Simulation summary

crystal, symmetry, case, theory, remark, result, experiment
ordered Cs1.5Rb0.5NaP, P3m1, -, DFT-PBEsol, -, atomic volume 36.3 Å³ per atom, -
Tl2NiBr5, I4mm, -, DFT-r2SCAN, -, atomic volume 32.3 Å³ per atom, -
RbCdP, P63/mmc, -, PET-OMat-S (machine-learned potential), -, stiffness matrix element C44 11.59 GPa; νH 0.224; polycrystalline P-wave velocity 3.563 km s⁻¹; vt (polycrystal) 2.125 km s⁻¹; elastic-constant Debye temperature TD 222.5 K, -
LiScCuAl, F-43m, -, DFT-r2SCAN, without LO-TO splitting, highest phonon wavenumber at q = 0 (without LO–TO splitting) 422 cm⁻¹, -
epsilon-TaN, P-62m, +1.6% biaxial strain in the (0001) plane, DFT-HSE06, -, calculated E_gap 0.00 eV, "unstrained TaN (ε, hexagonal, P-62m): band gap = 0 eV (a metal, no gap)"
InGa2N3, P3m1, +1.2% biaxial strain in the (0001) plane, PBEsol+D3(BJ), -, atomic volume 12.9 Å³ per atom, -
CuSnAsTe, R3m, -, HSE12s, -, atomic volume 27.3 Å³ per atom, -
Hf5BN4, I4/m, at 1.5 GPa, BLYP, -, atomic volume 12.5 Å³ per atom, -
CaPtAs, P-6m2, -, HSEsol, doubtful, ⟨vF⟩ 7.863 10⁵ m/s, -
Ru2Ga3, I4/mmm, +1.5% uniaxial strain along [100], DFT-PBEsol, without LO-TO splitting, highest phonon wavenumber at q = 0 (without LO–TO splitting) 239 cm⁻¹, -
ordered Mg0.25Zn0.75O, Pmm2, -, DFT-HSE06, doubtful: it includes the strain energy of another functional's geometry, formation energy -1.82 eV atom⁻¹, -
ordered Cs0.5Rb0.5BiS2, C2, +1.2% shear strain between [100] and [010], DFT-PBEsol, -, lowest zone-center optical phonon frequency (negative if imaginary) 33.66 cm⁻¹, -
Hf2VS3Se3, R3, -, r2SCAN+rVV10, without LO-TO splitting, highest phonon wavenumber at q = 0 (without LO–TO splitting) 319 cm⁻¹, -
Cu2HgTiSSe3, Cm, +3% shear strain between [001] and [010], SevenNet-l3i5+D3(BJ) (machine-learned potential), -, E_strain 0.731 meV/atom; shear stress σs 0.347 GPa, -
Ta2NbCN2, Pm, +4.5% shear strain between [100] and [010], DFT-PBEsol, -, lowest zone-center optical phonon frequency (negative if imaginary) 128.3 cm⁻¹, -
Pb4CdTeSe4, I4/m, -, DFT-PBEsol, -, maximum zone-centre vibrational frequency of the computational cell 133.3 cm⁻¹, -